CdNa2STe(11-20) slab in No. 156, 9.1 Å thin film by PBEsol → calculated lowest direct bandgap 1.778 eV
copper hafnium selenide (Cu2HfSe3) in No. 11, two-dimensional (2D) nanosheet, 1L nanosheet by HSE06+D3(BJ) → calculated lowest direct bandgap 1.190 eV, hole conductivity effective mass (directional harmonic mean) 0.515 m_e
K6AsBi in P-6m2, (11-20) surface, 11.9 Å film by HSE06 → calculated lowest direct bandgap 0.483 eV
Bi3S2Sb3Te7 in No. 1, two-dimensional (2D) nanosheet, 2-layer stack by r2SCAN+D3(BJ) → calculated lowest direct bandgap 0.783 eV
Pb7S5Se2 in No. 2 by HISS → calculated lowest direct bandgap 0.988 eV
Cs2Sb in Pnma, (100) surface, 16.0 Å film by HISS → calculated lowest direct bandgap 0.359 eV
magnesium lead fluoride (Mg2PbF6) in No. 162, (10-11) facet, 10.3 Å thin film by PBEsol → calculated lowest direct bandgap 4.930 eV
Ba3ZnN2O in P4/mmm, (110) surface, 14.4 Å film by HSE06 → calculated lowest direct bandgap 1.257 eV
cesium lead iodide (CsPbI3) in No. 63, (110) facet, 9.0 Å thin film by PBEsol → calculated lowest direct bandgap 2.432 eV
ReSeTe in No. 216 by HSE06 → calculated lowest direct bandgap 1.124 eV
strontium osmium oxide (SrOsO3) in No. 12, (001) facet, 8.2 Å thin film by HSE06 → calculated lowest direct bandgap 0.810 eV
cesium tin antimonide (CsSnSb) in No. 186, (11-20) facet, 4.5 Å thin film by HSE06 → calculated lowest direct bandgap 1.398 eV
BaSrMgAs2 in Cmc21, (100) surface, 6.8 Å film by HSE06 → calculated lowest direct bandgap 0.795 eV
GeAsSe in C2/m, sheet, 3 layers by HSE06+D3 → calculated lowest direct bandgap 1.446 eV
wurtzite CdSe(10-10) slab in No. 186, 7.5 Å thin film by vdW-DF2 → calculated lowest direct bandgap 1.379 eV [lab value: bulk CdSe (P63mc): band gap = 1.74 eV (300 K)]
CdPb2SeTe2(110) slab in No. 12, 4.2 Å thin film by HISS → calculated lowest direct bandgap 2.279 eV
SrPbSe2 in P4/mmm, (110) surface, 15.4 Å film by HISS+SOC → calculated lowest direct bandgap 0.645 eV
HSe2Y in No. 11, two-dimensional (2D) nanosheet, 2-layer stack by LDA → calculated lowest direct bandgap 1.948 eV
BaHfSe3 in Cmcm by HSE06 → calculated lowest direct bandgap 1.204 eV
Cu2SeSnTe3Zn(010) slab in No. 8, 8.5 Å thin film by PBEsol → calculated lowest direct bandgap 1.096 eV
lithium copper oxide (Li5CuO4), (100) thin film, film thickness ~10 Å, plane indexed on the ordered lattice, K replacing the outermost Li atoms by r²SCAN → calculated lowest direct bandgap 0.693 eV
BaCu2HfSe4 in I222, (001) surface, 12.7 Å film by PBEsol → calculated lowest direct bandgap 1.575 eV
cadmium oxide (CdO) in No. 223, (001) facet, 11.4 Å thin film by HSE06 → calculated lowest direct bandgap 1.054 eV [lab value: bulk CdO (rocksalt, Fm-3m): smallest direct gap = 2.35 eV (direct optical gap)]
yttrium zirconium oxide (Y2Zr2O7) in No. 12, (010) facet, 4.7 Å thin film by HSE12 → calculated lowest direct bandgap 4.994 eV